Ca5Pt2Ag (I4/mcm, tetragonal) / r²SCAN / real part of the dielectric constant at a wavelength of 633 nm: -8.1 / imaginary permittivity ε″ at 633 nm: 12